DFT results

When monoclinic CoMg13 in C2/m is calculated with r2SCAN+rVV10, the density of states within about 0.4 eV of the Fermi level is 0.381 states/eV per atom.
We ran LDA (VWN) on rhombohedral GaIn3Rh3 in R-3m and found that its density of states within about 0.4 eV of the Fermi level is 0.515 states/eV per atom.
We ran PBEsol on the neutral point defect V_Ru in tetragonal P2Ru2Sc in I4/mmm (25-atom host supercell) and found that its density of states within about 0.4 eV of the Fermi level is 0.431 states/eV per atom.
We ran HSE06 on a neutral As-on-Cu antisite (4-fold site) in La2Cu3AuAs4 in P-4m2 (40-atom cell) and found that its density of states within about 0.4 eV of the Fermi level is 0.237 states/eV per atom.
When the point defect Ag_Fe (next to 4 B, 8 Co, 1 Fe and 2 Ni) in orthorhombic B4Co4Fe3Ni in Cmm2 (1 of 9 replaced) is calculated with HSE06, the density of states within about 0.4 eV of the Fermi level is 0.247 states/eV per atom, the spin polarisation near the Fermi level is -5.08 %, the net spin moment of the cell is 40.09 μB and the largest spin moment on one atom is 3.095 μB.
When the point defect Hf_Ca in tetragonal CaIr2NbTi in I-4m2 (1 of 5 replaced) is calculated with LDA, the density of states within about 0.4 eV of the Fermi level is 0.669 states/eV per atom.
When a neutral Al vacancy (site 2 of 3) in NbRu5NiAl5 in I-4m2 (24-atom cell) is calculated with HSE06, the density of states within about 0.4 eV of the Fermi level is 0.376 states/eV per atom.
We ran mBEEF on trigonal C3Hf8N3S2 in P-3m1 and found that its density of states within about 0.4 eV of the Fermi level is 0.278 states/eV per atom.